First-principles data

crystal, space group, system, method, result
Chevrel-phase Mo6BaS8(11-20) surface, -, "outermost layer S, subsurface MoS", r2SCAN meta-GGA, outer atoms move out from slab middle (S) 0.03 Å
β-copper pyrophosphate(110) surface, -, "outermost layer O, subsurface O and Cu", r2SCAN meta-GGA, outer atoms move out from slab middle (O) -0.01 Å
hexavanadium tridecaoxide(001) surface, C2/m, "outermost layer 2 O, subsurface O", r2SCAN meta-GGA, outer atoms move out from slab middle (O) 0.00 Å
ErLiSe2(10-17) surface, R-3m, "outermost layer half a plane of Li, subsurface Se", r2SCAN meta-GGA, outer atoms move out from slab middle (Li) -0.43 Å
Al2CaAs2O7(10-14) surface, R32, "outermost layer O, subsurface Al, O and O", r2SCAN meta-GGA, outer atoms move out from slab middle (O) -0.05 Å
TaSr6O8(111) surface, Fm-3m, "outermost layer half a plane of Sr, subsurface O", r2SCAN meta-GGA, outer atoms move out from slab middle (Sr) -0.21 Å
Nb3Ga2, P4/mbm, "(110) surface, ending in half a plane of Nb2Ga2 over Ga", r2SCAN meta-GGA, outer atoms move out from slab middle (Nb) -0.41 Å; outer atoms move out from slab middle (Ga) -0.10 Å
CsBa2Cr2F11, I4/mmm, "(001) surface, ending in half a plane of CsF over Cr", r2SCAN+U, outer atoms move out from slab middle (F) -0.10 Å; outer atoms move out from slab middle (Cs) -0.19 Å
Cr5Ge3, I4/mcm, "(100) surface, ending in Cr over Ge", r2SCAN meta-GGA, outer atoms move out from slab middle (Cr) -0.32 Å
IrZrSi(101) surface, Pnma, "outermost layer ZrSi, subsurface Zr", r2SCAN meta-GGA, outer atoms move out from slab middle (Zr) -0.13 Å; outer atoms move out from slab middle (Si) 0.00 Å
Ir3LuB2(0001) surface, P6/mmm, "outermost layer half a plane of LuB2, subsurface 3 Ir", r2SCAN meta-GGA, outer atoms move out from slab middle (Lu) -0.13 Å; outer atoms move out from slab middle (B) -0.31 Å
HgCs3Br5(001) surface, Pnma, "outermost layer Br, subsurface Cs", r2SCAN+rVV10, outer atoms move out from slab middle (Br) -0.04 Å
Rh3ScB(111) surface, Pm-3m, "outermost layer half a plane of B, subsurface ScRh3", r2SCAN meta-GGA, outer atoms move out from slab middle (B) -0.05 Å
AgIrY2C(110) surface, P4/mmm, "outermost layer half a plane of Y, subsurface IrAgC", r2SCAN meta-GGA, outer atoms move out from slab middle (Y) -0.12 Å
chromium(II) orthosilicate(001) surface, Fddd, "outermost layer 2 O, subsurface Cr2Si", r2SCAN+U, outer atoms move out from slab middle (O) -0.10 Å
Mg4Se3S, Pmn21, "(110) surface, ending in MgS over MgSe", r2SCAN+rVV10, outer atoms move out from slab middle (S) 0.02 Å; outer atoms move out from slab middle (Mg) -0.44 Å